orthorhombic ZnSiN2 in Pna21, Ga_Si defect, 25% Ga substitution by PBE (remark: doubtful: the moment doesn't fit the electron count, so bands are partly filled on this k-mesh) -> total spin moment per cell 0.832 Bohr magnetons, largest atomic spin magnetic moment 0.117 Bohr magnetons
ilmenite NiTiO3 in R-3, V_Ni^× defect, 40-atom supercell by r2SCAN (remark: not the ground state) -> total spin moment per cell 12 Bohr magnetons, largest atomic spin magnetic moment 1.522 Bohr magnetons
rhombohedral Cr2O3 in R-3c, H_i^× defect, 40-atom supercell by PBEsol -> total spin moment per cell 1 Bohr magnetons, largest atomic spin magnetic moment 2.418 Bohr magnetons
rhombohedral YAlO3 in R32, Ge_Al defect, site fraction 1/8 by PBE -> total spin moment per cell 0.999 Bohr magnetons, largest atomic spin magnetic moment 0.310 Bohr magnetons
monoclinic SnGe2O6 in C2/c, vanadium-on-Sn substitution, site fraction 1/4 by PBEsol -> total spin moment per cell 1 Bohr magnetons, largest atomic spin magnetic moment 0.692 Bohr magnetons
α-Si3N4, O_N defect (site 1 of 4), site fraction 1/16 by PBE -> total spin moment per cell 0.999 Bohr magnetons, largest atomic spin magnetic moment 0.297 Bohr magnetons
monoclinic ordered Sc0.8Al0.2N in C2/m, V_Sc^× defect (site 1 of 2), 30-atom supercell by r2SCAN (remark: doubtful: the moment doesn't fit the electron count, so bands are partly filled on this k-mesh) -> total spin moment per cell 1.266 Bohr magnetons, largest atomic spin magnetic moment 0.196 Bohr magnetons
monoclinic NaSi2N3 in Cm, V_N^× defect (5-fold site), 36-atom supercell by PBEsol (remark: doubtful: it relaxed to a cell whose proportions differ from the given one's by over 8%) -> total spin moment per cell 0.999 Bohr magnetons, largest atomic spin magnetic moment 0.169 Bohr magnetons
PbGeSi14 in P-42m, Ga substituting for Si (site 5 of 5), 1 in 28 by PBEsol (remark: doubtful) -> total spin moment per cell 0.002 Bohr magnetons, largest atomic spin magnetic moment 0.000 Bohr magnetons
In6PAs5 in P3m1, neutral As vacancy (site 2 of 5), 36-atom cell by r2SCAN+D3(BJ)-ATM (remark: doubtful) -> total spin moment per cell 0.993 Bohr magnetons
orthorhombic RbKAl2F8 in Cmmm, V_F^× defect (site 1 of 3), 24-atom supercell by r2SCAN+rVV10 -> total spin moment per cell 1 Bohr magnetons, largest atomic spin magnetic moment 0.051 Bohr magnetons
trigonal Mg4AsBr3Cl2 in P31m, S_Br defect, site fraction 1/9 by r2SCAN -> total spin moment per cell 0.999 Bohr magnetons, largest atomic spin magnetic moment 0.313 Bohr magnetons